With PBEsol on HSE06 geometries, we obtain for an O_i center in 4H-carborundum (4H structure, spin-1/2 center with net charge +1 and roughly Cs symmetry) an integrated spin density summed over all C sites of 0.84 electrons, an integrated spin density summed over all O sites of 0.05 electrons and an integrated spin density summed over all Si sites of 0.11 electrons.